DFT results

With r2SCAN+rVV10, we obtain for a surface O atom (bonded to Si, and to Si of the adsorbate; 0.3 Å below the adsorbate-free surface's top heavy atom; one of 2 alike) beside the adsorbed product of the step O-H* + O-Si(OEt)3* → (O)2Si(OEt)2* + EtOH (earlier: Si(OEt)4 binds at O-H and loses OEt as EtOH) on OH-terminated amorphous SiO2 (4.1 OH nm⁻²) (coverage 0.69 × 10¹⁴ cm⁻²) (remark: one small patch, and a learned potential made the glass; the surface is metastable, as it has a lower form; the product may have lower forms) an internuclear distance of the oxygen-silicon bond of 1.62 Å and a bond length between surface O and adsorbate Si of 1.63 Å.